Simulation summary

At the GFN1-xTB (tight binding) level, GeSi$_{2}$ [#44] shows an average volume per atom of 22.7 Å³/atom.